Calculated properties

Formula; Space group; Functional; Modulus of rigidity (G) [GPa]; Elastic modulus [GPa]
CeYPaO6; Imm2; DFT (r2SCAN); 85; 225